First-principles data

Compound & Functional & Remark & Result \\
\hline
P-3m1 Hf2N2S(0001) on R3m InSe(0001) & r²SCAN+rVV10 with HSE06 band edges & - & band offset VBM(Hf$_2$N$_2$S) − VBM(InSe) -0.379 eV; band offset CBM(Hf$_2$N$_2$S) − CBM(InSe) 0.247 eV \\
Ti$_2$InN(0001) (P6$_3$/mmc)/TiN(100) (Fm$\bar{3}$m) stack & r²SCAN+rVV10 & - & ideal work of separation 3.07 J m-2; shortest nearest-neighbor distance across the interface 2.10 Å; contact potential difference Φ(Ti$_2$InN) − Φ(TiN) 1.97 eV \\
interface between amorphous AlO$_{1.09}$N$_{0.27}$ and GaN & r²SCAN with hybrid band edges & a learned potential made the glass; this method failed a lab check: barrier for electrons & CBO (AlO1.09N0.27 relative to GaN) 2.18 eV \\
interface of Al$_{0.375}$Ga$_{0.625}$Sb with In$_{0.0625}$Ga$_{0.9375}$Sb, strained to GaSb (001) & HSE06+SOC & - & band offset CBM(In$_{0.0625}$Ga$_{0.9375}$Sb) − CBM(Al$_{0.375}$Ga$_{0.625}$Sb) -0.371 eV; band offset VBM(Al$_{0.375}$Ga$_{0.625}$Sb) − VBM(In$_{0.0625}$Ga$_{0.9375}$Sb) -0.188 eV; calculated band gap of Al$_{0.375}$Ga$_{0.625}$Sb 1.06 eV; calculated band gap of In$_{0.0625}$Ga$_{0.9375}$Sb 0.499 eV \\